compound & symmetry & case & functional & remark & E_surf [J m⁻²] \\
\hline
gallium aluminum oxide Ga₄Al₂O₉ & C2/m & (100) surface plane & r²SCAN & - & 0.77 \\
intermetallic NaHfPd₆ & P4/mmm & (310) surface plane & r²SCAN & - & 1.44 \\
intermetallic Nb₃PdPt₆Au₂ & Cm & (001) surface plane & r²SCAN & - & 1.06 \\
osmium zinc aluminum silicide Os₄ZnAl₆Si & C2 & (111̄) surface plane & r²SCAN & may be polar & 2.24 \\
intermetallic TaInAl₂ & I4/mmm & (110) surface plane & r²SCAN & - & 1.40 \\
titanium iridium germanide TiIrGe & F4̄3m & (331) surface plane & r²SCAN & - & 1.69 \\
Ta₃Zn₄Sr₈SbO₂₀F₄ & P1̄ & (101) surface plane & r2SCAN+rVV10 & - & 1.26 \\
hafnium aluminum nitride Hf₃AlN & Cmcm & (010) surface plane & r²SCAN & - & 2.24 \\